DFT results

alpha-SrSi2, (001) face, 8.2 Å thick layer by PBE → work function 3.58 eV
cubic spinel In2ZnO4 by PBE → volume 13.3 Å³ per atom
MgCd2Zn3O6 (space group P31m) by HSEsol → calculated band gap 2.15 eV
BaPbSn2O6 (space group Amm2), neutral Pb-on-Sn antisite, 30-atom cell, from the pure elements by revPBE+D3(BJ) (remark: doubtful: it includes the strain energy of another functional's geometry) → defect formation energy 3.09 eV
Ir2P (space group Fm-3m), (111) surface, 6.5 Å film by rev-vdW-DF2 → work function 5.20 eV
NbSTe, two-dimensional structure by r2SCAN (remark: doubtful: the average over energy may be far from the value at the Fermi level itself, and can even change the other way) → density of states within about 0.4 eV of the Fermi level 0.728 states/eV per atom
cubic Y2O3 (space group Ia-3), Sc substituting for Y (site 2 of 2), 1 in 16 by PBE → substitution energy 0.32 eV
PtSrAs (space group P63/mmc, no. 194), (11-20) face, 8.4 Å thick layer by RPBE (remark: doubtful: it includes the strain energy of another functional's geometry) → surface energy 0.79 J/m²
ZnHg4CdSe6 (space group Cm, no. 8), (010) face, 6.4 Å thick layer by Stillinger-Weber (force field) → surface energy 0.54 J/m²
In6P5As (space group C222), neutral In vacancy (next to 4 P), 24-atom cell by LDA (remark: doubtful) → net spin moment of the cell 0.001 μB, largest spin moment on one atom 0.001 μB
Zn2CdO3 (space group R3, no. 146) by LAK → calculated widest gap near the Fermi level 0.832 eV, calculated gap between filled and empty levels 0.832 eV
TiSi2-type TiGe2, (001) face, 6.6 Å thick layer by revPBE (remark: doubtful: it includes the strain energy of another functional's geometry) → surface energy 1.39 J/m²